YFeF6 [Fm-3m] by DFT-HSE06 => theoretical band gap 5.69 eV
Ga2PtSc6 [Immm] by DFT-r2SCAN => mean Bader charge (Sc) 1.20 e, mean Bader charge (Pt) -3.23 e, mean Bader charge (Ga) -1.97 e
MnLi8O6 [R-3] by r²SCAN+U => energy above hull 30 meV/atom, density 2.88 g/cm³
Rh3PtNa3O8 [R-3m] by DFT-HSE06 => theoretical least direct gap 3.18 eV, theoretical band gap with spin-orbit coupling 3.20 eV, theoretical least direct gap with spin-orbit coupling 3.23 eV
RbUTaO6 [Imma] by DFT-r2SCAN => mean Bader charge (Rb) 0.93 e, mean Bader charge (U) 3.05 e, mean Bader charge (Ta) 3.07 e, mean Bader charge (O) -1.17 e
BiYbRa2O6 [Fm-3m] by DFT-r2SCAN => mean Bader charge (Ra) 1.62 e, mean Bader charge (Yb) 2.14 e, mean Bader charge (Bi) 2.57 e, mean Bader charge (O) -1.33 e
Cu2Cs3I5 [Pnma] by r²SCAN+rVV10 => energy of formation -1.16 eV/atom
AlZn4Au3Sr2 [P-4m2] by DFT-r2SCAN => resistivity times mean free path along worst axis 36.1 ×10⁻¹⁶ Ω m²